Calculated properties

| crystal | case | theory | remark | smallest-magnitude principal value of the ¹⁷⁷Hf hyperfine tensor [MHz] | ¹⁷⁷Hf A-tensor eigenvalue of intermediate magnitude [MHz] | principal component of A(¹⁷⁷Hf) with the largest absolute value [MHz] |
|---|---|---|---|---|---|---|
| m-hafnium oxide | F interstitial paired with a Nb-for-Hf substitution, charge -2, spin 1, about C1 symmetry, nucleus: Hf with 7 O at 2.03 to 2.35 Å and 1 F at 2.27 Å, 3.38 Å from the atom with the most spin | hybrid DFT (HSE06) | hardly checked against measurements for such a metal; the isotropic part lacks core polarization | 4.90 | 5.25 | 5.43 |